Calculated properties

formula, symmetry, case, functional, average DOS within approximately ±0.2 eV of the Fermi level [states/eV per atom]
orthorhombic titanium tantalum cobalt silicide TiTaCo2Si2, "Pmn2_1, #31", "(100) slab, 7.3 Å film", DFT (PBEsol), 1.087